Computed values

Compound; Space group; System; Functional; Result
delta′-NbN; -; ε_biax = +2% in the (0001) plane; DFT (PBE); "resistivity times mean free path, ρλ (in the basal plane) 23.29 10⁻¹⁶ Ω m²; resistivity times mean free path, ρλ (along c) 15.78 10⁻¹⁶ Ω m²; energy relative to the unstrained cell 17.75 meV/atom; mean in-plane stress, positive in tension 12.64 GPa"
WVGe2Si2; P4/mmm; -; DFT (PBEsol); "resistivity times mean free path, ρλ (in the basal plane) 16.35 10⁻¹⁶ Ω m²; resistivity times mean free path, ρλ (along c) 54.58 10⁻¹⁶ Ω m²; Poisson's ratio (Hill average) 0.176; longitudinal speed of sound in a polycrystal 6.685 km/s; transverse speed of sound in a polycrystal 4.190 km/s; elastic Debye temperature 573.4 K"